First-principles data

formula & case & theory & remark & result \\
\hline
amorphous Ga-Zn-O with Ga:Zn = 5:1 & Ga atom (bonded to 5 O; to 4 O without the defect; 2.36 Å from the defect) at interstitial H (charge -1; as a hydroxyl; nearest metals Ga at 2.4 Å, Ga at 2.5 Å, Ga at 2.5 Å, Ga at 2.6 Å and Zn at 2.6 Å) & r2SCAN meta-GGA & such values missed their lab check; a learned potential made the glass; metals trap two of the electrons; includes a lasting rearrangement of the glass & quadrupole coupling C_Q of ⁷¹Ga -22.2 MHz; field-gradient asymmetry η 0.35 \\
amorphous In-Ga-O with In:Ga = 1:2 & Ga atom (bonded to 5 O at 1.83 to 2.04 Å), non-defective cell, melt-quench realization 3 & r2SCAN with semicore states & such values missed their lab check; a learned potential made the glass & quadrupole coupling C_Q of ⁷¹Ga -20.7 MHz \\
amorphous Ga-Zn-O with Ga:Zn = 1:1 & Ga atom (bonded to 4 O; 3.32 Å from the defect) at an O vacancy (charge +2; the missing O was bonded to 2 Ga and 1 Zn; nearest metals Zn at 1.6 Å, Ga at 2.2 Å, Ga at 2.6 Å, Zn at 3.2 Å and Ga at 3.3 Å) & LAK on r2SCAN geometries & such values missed their lab check; a learned potential made the glass; includes a lasting rearrangement of the glass & quadrupole coupling C_Q of ⁷¹Ga -15.0 MHz \\
amorphous Ga$_2$O$_3$ (a-Ga$_2$O$_3$) & Ga atom (bonded to 4 O; 3.62 Å from the defect) at an O vacancy holding one H (charge +1; as H on metal; the missing O was bonded to 3 Ga; nearest metals Ga at 1.9 Å, Ga at 2.0 Å, Ga at 2.4 Å, Ga at 2.8 Å and Ga at 3.6 Å) & LAK on r2SCAN geometries & such values missed their lab check; a learned potential made the glass & quadrupole coupling C_Q of ⁷¹Ga 31.3 MHz \\
amorphous Ga-Zn-O with Ga:Zn = 2:1 & Ga atom (bonded to 4 O; 2.45 Å from the defect) at interstitial H (charge -1; as a hydroxyl; nearest metals Ga at 2.4 Å, Zn at 2.6 Å, Zn at 2.7 Å, Zn at 3.1 Å and Ga at 3.2 Å) & HSE06 on r2SCAN geometries & such values missed their lab check; a learned potential made the glass; metals trap two of the electrons; the sign means little, as η is near 1 & quadrupole coupling C_Q of ⁷¹Ga 17.5 MHz \\
amorphous InGaZnO_x (In/Ga/Zn molar ratio 1/4/1) & Ga atom (bonded to 4 O; 2.64 Å from the defect) at an O vacancy holding two H (charge 0; as two H on metals; the missing O was bonded to 1 In, 1 Ga and 1 Zn; nearest metals Ga at 1.7 Å, Zn at 2.1 Å, In at 2.3 Å, Ga at 3.3 Å and Ga at 3.7 Å) & HSE06 on r2SCAN geometries & such values missed their lab check; a learned potential made the glass & quadrupole coupling C_Q of ⁷¹Ga -13.9 MHz \\
amorphous In-Ga-O with In:Ga = 1:5 & Ga atom (bonded to 4 O; 2.84 Å from the defect) at an O vacancy holding one H (charge -1; as H on metal; the missing O was bonded to 3 Ga; nearest metals Ga at 1.7 Å, Ga at 1.8 Å, Ga at 2.2 Å, In at 3.2 Å and Ga at 3.4 Å) & r2SCAN meta-GGA & such values missed their lab check; a learned potential made the glass; metals trap two of the electrons, and in HSE06 such forms are almost never as stable as charge +1 & quadrupole coupling C_Q of ⁷¹Ga -18.4 MHz; field-gradient asymmetry η 0.58 \\
amorphous In-Ga-O with In:Ga = 2:1 & Ga atom (with a share of the trapped electrons; neighbours O at 1.89, 1.91, 2.08 and 2.08 Å; nearest metal In at 2.66 Å; 1.85 Å from the defect) at an O vacancy (charge 0; the missing O was bonded to 1 In and 2 Ga; nearest metals In at 1.8 Å, Ga at 1.8 Å, Ga at 2.7 Å, Ga at 3.0 Å and In at 3.6 Å) & LAK on r2SCAN geometries & such values missed their lab check; a learned potential made the glass; the structure isn't a minimum in HSE06; it may ionize in a larger cell & quadrupole coupling C_Q of ⁷¹Ga 30.7 MHz; field-gradient asymmetry η 0.48 \\
amorphous InGaZnO_x (In/Ga/Zn molar ratio 3/2/1) & Ga atom (bonded to 5 O at 1.89 to 2.07 Å), non-defective cell, melt-quench realization 8 & LAK on r2SCAN geometries & such values missed their lab check; a learned potential made the glass & quadrupole coupling C_Q of ⁷¹Ga 6.5 MHz \\
amorphous In-Ga-Zn oxide (In:Ga:Zn = 2:3:1) & Ga atom (bonded to 4 O; 2.90 Å from the defect) at an O vacancy with one H 2.9 Å away (charge -1; as H on metal; the missing O was bonded to 1 In and 2 Ga; the metals nearest to the vacant site are Ga at 1.4 Å, Ga at 1.6 Å, In at 2.2 Å, Ga at 2.8 Å and Ga at 3.5 Å) & LAK on r2SCAN geometries & such values missed their lab check; a learned potential made the glass; metals trap two of the electrons, and in HSE06 such forms are almost never as stable as charge +1 & quadrupole coupling C_Q of ⁷¹Ga -17.8 MHz \\
a-InGaZnO$_4$ (cooling rate 3 K/ps) & Ga atom (bonded to 5 O at 1.87 to 2.14 Å), non-defective cell, melt-quench realization 6 & LAK on r2SCAN geometries & such values missed their lab check; a learned potential made the glass & quadrupole coupling C_Q of ⁷¹Ga -17.4 MHz \\
amorphous Ga-Zn-O with Ga:Zn = 1:2 & Ga atom (bonded to 4 O; 3.46 Å from the defect) at interstitial H (charge -1; as H on metal; nearest metals Ga at 1.6 Å, Zn at 2.9 Å, Zn at 3.1 Å, Ga at 3.2 Å and Zn at 3.4 Å) & r2SCAN meta-GGA & such values missed their lab check; a learned potential made the glass; usually not the lowest form at this charge & quadrupole coupling C_Q of ⁷¹Ga 13.8 MHz; field-gradient asymmetry η 0.86 \\
amorphous InGaZnO_x (In/Ga/Zn molar ratio 1/2/1) & Ga atom (bonded to 4 O; 3.81 Å from the defect) at an O vacancy holding one H (charge -1; as H on metal; the missing O was bonded to 2 In, 1 Ga and 1 Zn; nearest metals Zn at 1.9 Å, In at 2.3 Å, In at 2.3 Å, Ga at 2.5 Å and In at 3.4 Å) & r2SCAN meta-GGA & such values missed their lab check; a learned potential made the glass; it may ionize in a larger cell; metals trap two of the electrons, and in HSE06 such forms are almost never as stable as charge +1 & quadrupole coupling C_Q of ⁷¹Ga 12.7 MHz; field-gradient asymmetry η 0.75 \\